Computed values

HSE06 ΔSCF on r2SCAN+rVV10 geometries run on α-cristobalite SiO2(101) with 4.9 single silanols per nm², C atom (in a molecule with no bond to the surface; bonded to 2 H, N and C; one of 3 alike) of intact adsorbed NEt3, coverage 0.61 per nm² (remark: not checked against measurements) finished: core-level C 1s binding-energy shift (relative to C bonded to 2 H, N and C in gaseous NEt3) = 0.48 eV
r2SCAN ΔSCF on r2SCAN+rVV10 geometries run on monoclinic HfO2(-111) hydroxylated to 2.3 bridged and 2.3 terminal OH groups/nm², C atom (in C7H9Ru; bonded to 2 H and 2 C) of the adsorbed product of the step O-H* + Ru(EtCp)(dmpd) → O-Ru(EtCp)* + Hdmpd (dmpd = 2,4-dimethylpentadienyl), coverage 0.76 per nm² (remark: not checked against measurements; the product may have lower forms) finished: core-level C 1s binding-energy shift (relative to C bonded to 2 H and 2 C in gaseous Ru(EtCp)(dmpd)) = -0.21 eV, initial-state part of the C 1s shift (relative to C bonded to 2 H and 2 C in gaseous Ru(EtCp)(dmpd)) = 0.63 eV, final-state (screening) part of the C 1s shift (relative to C bonded to 2 H and 2 C in gaseous Ru(EtCp)(dmpd)) = -0.84 eV
PBEsol ΔSCF on r2SCAN+rVV10 geometries run on pristine p(2×2)-reconstructed Si(100) with buckled dimers, C atom (in CHO2; bonded to H and 2 O) of reacted HCOOH (split into CHO2 (on Si) and H (on Si)), coverage 0.85 per nm² (remark: not checked against measurements; other products may be lower; less sure, as electrons probably drifted into a level that the hole pulls down) finished: core-level C 1s binding-energy shift (relative to C bonded to H and 2 O in gaseous HCOOH) = -2.84 eV
PBEsol ΔSCF on r2SCAN+rVV10 geometries run on Si0.5Ge0.5(100)-(2×1):H with one H per dimer atom, C atom (in C9H24HfN3; bonded to 3 H and N; one of 3 alike) of the adsorbed product of the step Si-H* + Hf(NEtMe)4 → Si-Hf(NEtMe)3* + HNEtMe, coverage 0.82 per nm² (remark: not checked against measurements; one random arrangement of the alloy; the product may have lower forms) finished: core-level C 1s binding-energy shift (relative to C bonded to 3 H and N in gaseous Hf(NEtMe)4) = -0.49 eV
PBEsol ΔSCF on r2SCAN+rVV10 geometries run on Ru(0001), with a quarter layer of O in hcp hollows (2×2), C atom (bonded to 2 H, N and C; C-N 1.46 Å, C-C 1.51 Å; one of 2 alike) of intact adsorbed NEt3, coverage 0.99 per nm² (remark: not checked against measurements) finished: core-level C 1s binding-energy shift (relative to C bonded to 2 H, N and C in gaseous NEt3, after adding the adsorbate-free surface's work function) = -0.43 eV
HSE06 ΔSCF on r2SCAN+rVV10 geometries run on hydroxylated α-Al2O3(0001) termination with 15.3 μ-OH/nm², C atom (bonded to 3 H and In; one of 3 alike) of intact adsorbed InMe3, coverage 0.73 per nm² (remark: not checked against measurements) finished: core-level C 1s binding-energy shift (relative to C bonded to 3 H and In in gaseous InMe3) = -1.44 eV
PBEsol ΔSCF on r2SCAN geometries run on ordered Hf0.5Zr0.5O2 (Pc), carbon incorporated on the oxygen sublattice adjacent to a missing oxygen atom, polar orthorhombic phase, Hf and Zr in alternate (001) planes, charge +2, on the O site with 2 Hf at 2.04 to 2.14 Å and 1 Zr at 2.17 Å and the O site with 2 Zr at 2.03 to 2.16 Å and 1 Hf at 2.13 Å, atom: C with 1 O at 1.57 Å, 1 Zr at 2.17 Å and 2 Hf at 2.17 to 2.32 Å, part of the defect (remark: such values missed their lab check) finished: core-level C 1s binding-energy shift (relative to C on O's site at charge -2) = 2.98 eV
RPBE ΔSCF on r2SCAN+rVV10 geometries run on O(2×1)/Mo(110) with threefold-hollow adsorption at θ_O = 0.5, C atom (in C3H9Si; bonded to 3 H and Si; one of 3 alike) of reacted SiMe3Cl (split into C3H9Si (on O) and Cl (on Mo)), coverage 0.89 per nm² (remark: not checked against measurements; other products may be lower) finished: core-level C 1s binding-energy shift (relative to C bonded to 3 H and Si in gaseous SiMe3Cl, after adding the adsorbate-free surface's work function) = -1.09 eV
HSE06 ΔSCF on r2SCAN+rVV10 geometries run on OH-terminated amorphous InGaZnO4 (6.9 OH nm⁻²), C atom (bonded to 3 H and Zn; one of 2 alike) of intact adsorbed ZnMe2, coverage 0.86 per nm² (remark: not checked against measurements; one small patch, and a learned potential made the glass; the surface is metastable, as it has a lower form) finished: core-level C 1s binding-energy shift (relative to C bonded to 3 H and Zn in gaseous ZnMe2) = -1.44 eV
r2SCAN ΔSCF on r2SCAN+rVV10 geometries run on hydroxylated monoclinic ZrO2(-111), with 4.5 bridging OH per nm², C atom (in C9H24N3Zr; bonded to 3 H and N; one of 3 alike) of the adsorbed product of the step O-H* + Zr(NEtMe)4 → O-Zr(NEtMe)3* + HNEtMe, coverage 0.75 per nm² (remark: not checked against measurements; the product may have lower forms) finished: core-level C 1s binding-energy shift (relative to C bonded to 3 H and N in gaseous Zr(NEtMe)4) = -0.79 eV, initial-state part of the C 1s shift (relative to C bonded to 3 H and N in gaseous Zr(NEtMe)4) = 0.36 eV, final-state (screening) part of the C 1s shift (relative to C bonded to 3 H and N in gaseous Zr(NEtMe)4) = -1.15 eV
PBEsol ΔSCF on r2SCAN+rVV10 geometries run on bare CoSi2(111), ending in a Si-Co-Si trilayer, C atom (bonded to 3 H and Si; one of 2 alike) of intact adsorbed SiMe2(NMe2)2, coverage 0.91 per nm² (remark: not checked against measurements; the hole is probably overscreened in this small cell) finished: core-level C 1s binding-energy shift (relative to C bonded to 3 H and Si in gaseous SiMe2(NMe2)2, after adding the adsorbate-free surface's work function) = 0.52 eV
PBEsol ΔSCF on r2SCAN+rVV10 geometries run on bare (0001)-oriented β-Si3N4 surface, C atom (in C3H9Si; bonded to 3 H and Si; C-Si 1.86 Å) of the adsorbed product of the step SiMe3(NMe2) → SiMe3* + NMe2*, coverage 0.67 per nm² (remark: not checked against measurements; the surface is metastable, as it has a lower form; the product may have lower forms) finished: core-level C 1s binding-energy shift (relative to C bonded to 3 H and Si in gaseous SiMe3(NMe2)) = -0.52 eV
r2SCAN ΔSCF on r2SCAN+rVV10 geometries run on bare Co(0001), C atom (in C10H9Ru; bonded to 2 C and Ru, and to 3 Co of the surface) of reacted RuCp2 (split into C10H9Ru (on Co) and H (on Co)), coverage 1.19 per nm² (remark: not checked against measurements; other products may be lower) finished: core-level C 1s binding-energy shift (relative to C bonded to H, 2 C and Ru in gaseous RuCp2, after adding the adsorbate-free surface's work function) = -0.89 eV, initial-state part of the C 1s shift (relative to C bonded to H, 2 C and Ru in gaseous RuCp2, after adding the adsorbate-free surface's work function) = 1.79 eV, final-state (screening) part of the C 1s shift (relative to C bonded to H, 2 C and Ru in gaseous RuCp2, after adding the adsorbate-free surface's work function) = -2.68 eV
r2SCAN ΔSCF on r2SCAN+rVV10 geometries run on pristine RuAl(110), C atom (bonded to 3 H and N; one of 3 alike) of intact adsorbed NMe3, coverage 1.00 per nm² (remark: not checked against measurements) finished: core-level C 1s binding-energy shift (relative to C bonded to 3 H and N in gaseous NMe3, after adding the adsorbate-free surface's work function) = -0.78 eV, initial-state part of the C 1s shift (relative to C bonded to 3 H and N in gaseous NMe3, after adding the adsorbate-free surface's work function) = 1.41 eV, final-state (screening) part of the C 1s shift (relative to C bonded to 3 H and N in gaseous NMe3, after adding the adsorbate-free surface's work function) = -2.19 eV